Simulation summary

Compound	Symmetry	System	Method	Remark	Result
Sn₃Si₅C₂Ge₆	P1	neutral vacant Si site (Va_{Si}) (site 1 of 5), 32-atom cell, from the pure elements	DFT-HSE06	doubtful: it includes the strain energy of another functional's geometry	E_f 0.97 eV
Y₃ZnN	Cmcm	(1 0 0) facet, 3.5 Å film	DFT (LDA)	-	calculated electronic band gap 0.00 eV
YScCu	I4mm	neutral Y on the Cu site (Y_{Cu}), 27-atom cell, from the pure elements	PET-OMat-S (machine-learned potential)	-	E_f 1.45 eV
Rh₃Ga	Pm3̄m	(1 1 1) facet, 8.8 Å film	DFT-HSE06	-	E_vac − EF 4.96 eV
BaIrNiAs₂	I4̄m2	neutral vacant Ni site (Va_{Ni}), 25-atom cell	DFT-r2SCAN	-	average outward movement of the atoms coordinating the defect site -0.099 Å; max. displacement of host atoms 0.115 Å
HgZn₂SeTe₂	P1	neutral vacant Te site (Va_{Te}) (site 1 of 4), 24-atom cell	DFT-HSE06	-	calculated largest gap near EF 1.097 eV; calculated E_LUMO − E_HOMO 1.097 eV
Ta₃Nb₂Au	P4/mmm	neutral vacant Ta site (Va_{Ta}) (next to 4 Au, 4 Nb and 6 Ta), 24-atom cell, from the pure elements	r2SCAN+SOC	doubtful: it includes the strain energy of another functional's geometry	E_f 2.07 eV
BaSr₂Ag₆	P6/mmm	(101̄0) facet, 21.4 Å film	DFT-r2SCAN	-	mean density of states in a window of roughly ±0.2 eV centred on EF 0.361 states/eV per atom
LuRhSn	P31m	-	DFT-r2SCAN	-	lattice parameter along the a axis 7.540 Å; cell length c 3.659 Å
Ag2ZrCl6	R-3	-	DFT-HSE06	-	calculated min. direct gap 3.941 eV
InSb-I	-	substitutional Ta on the In site (Ta_{In}), 1 in 16	DFT-PBEsol	doubtful: the moment doesn't fit the electron count, so bands are partly filled on this k-mesh	net spin magnetization integrated over the cell 1.75 μ_B; largest local spin magnetic moment μ_spin 0.937 μ_B
TiNb₂	Cmcm	-	DFT-r2SCAN	-	mean density of states in a window of roughly ±0.2 eV centred on EF 1.419 states/eV per atom
3R-LaCuO₂	-	substitutional Bi on the Cu site (Bi_{Cu}), 1 in 8	BLYP	doubtful: the moment doesn't fit the electron count, so bands are partly filled on this k-mesh	net spin magnetization integrated over the cell 1.562 μ_B; largest local spin magnetic moment μ_spin 0.861 μ_B
Cd₄Zn₂S₃Te₃	Cm	-	DFT-r2SCAN	-	CBM effective mass 0.12 m₀
CrP₂	-	(100)-oriented slab, about 7 Å thick, with Mo for the outermost Cr	MS0	-	E_vac − EF 4.51 eV
Hg₃Se₂Te	Cc	substitutional Sb on the Te site (Sb_{Te}), 1 in 6	SG4	doubtful: it includes the strain energy of another functional's geometry	substitution energy E_sub 0.96 eV